| Formula | Space group | Theory | Real part of the dielectric constant at a wavelength of 633 nm | Imaginary part of the dielectric constant at a wavelength of 633 nm |
|---|---|---|---|---|
| GaTi$_2$C | R$\bar{3}$m, No. 166 | r²SCAN | 4.7 | 24 |
| Pd4Au5Bi | C2/m | r²SCAN | -9.9 | 19 |
| Ti$_8$C$_3$O$_3$N | R$\bar{3}$m, No. 166 | r²SCAN | -4.2 | 14 |
| WNb$_2$Sc$_3$C$_6$ | C2/m, No. 12 | r²SCAN | 4.3 | 18 |
| La2NiAu3Ge4 | P-4m2 | r²SCAN | -1.1 | 19 |
| Rh$_2$Y$_2$Si | C2/c, No. 15 | r²SCAN | 0.64 | 16 |
| Ta4W3Cr | P4/mmm | r²SCAN | -0.91 | 17 |
| Sr2Pd | Pnma | r²SCAN | -6.1 | 8.4 |
| Ag5ZnAl2 | Pbam | r²SCAN | -16 | 26 |
| NaEuPt2P2 | P63/mmc | r²SCAN | -6.6 | 12 |
| InBa$_2$Si | Amm2, No. 38 | r²SCAN | 8.7 | 14 |
| SrPtAuSb2 | P21/m | r²SCAN | -0.02 | 12 |
| In$_2$PtRhLa | P4/nmm, No. 129 | r²SCAN | -2.9 | 16 |
| YbFe4Ge2 | P42/mnm | r²SCAN | -3.0 | 15 |
| Hf$_3$Sc$_5$N$_8$ | R$\bar{3}$m, No. 166 | r²SCAN | -2.5 | 0.59 |
| SnNb$_6$Te | Pm$\bar{3}$, No. 200 | r²SCAN | 7.4 | 29 |